Computed values

| crystal | space group | case | method | remark | film resistivity ρ at t = 5 nm, T = 295 K [μΩ·cm] | film resistivity ρ at t = 10 nm, T = 295 K [μΩ·cm] | film resistivity ρ at t = 20 nm, T = 295 K [μΩ·cm] |
|---|---|---|---|---|---|---|---|
| CoYSi2 | Cmcm, no. 63 | (100)-oriented single crystal, current direction [001], completely diffuse boundary scattering at the surfaces | r2SCAN + a Boltzmann size-effect model | not checked against measurements; its bulk resistivity comes from a calculation that missed its lab check | 22.9 | 19.4 | 17.5 |
| LuAlSi | Cmcm | (101) top surface, current along [10-1], single crystal with fully diffuse surfaces | r2SCAN + a Boltzmann size-effect model | not checked against measurements; its bulk resistivity comes from a calculation that missed its lab check | 26.2 | 20.1 | 16.5 |
| CdPt2Ca2 | Immm, no. 71 | (001)-oriented single crystal, current direction [100], completely diffuse boundary scattering at the surfaces | r2SCAN + a Boltzmann size-effect model | not checked against measurements; its bulk resistivity comes from a calculation that missed its lab check | 14.0 | 11.6 | 10.2 |
| RuTiP | P-62m, no. 189 | (0001) single crystal, in-plane transport perpendicular to [11-20], fully diffuse surface scattering (p = 0) | RPBE + a Boltzmann size-effect model | not checked against measurements; its bulk resistivity comes from a calculation that missed its lab check; the phonons aren't converged; the lattice has imaginary phonons at 295 K in one or more functionals; the mean free path is too short for Boltzmann transport to be reliable | 837 | 818 | 808 |
| LuCu2 | Imma | (100) top surface, current along [010], single crystal with fully diffuse surfaces | r2SCAN + a Boltzmann size-effect model | not checked against measurements; its bulk resistivity comes from a calculation that missed its lab check | 28.2 | 24.8 | 22.9 |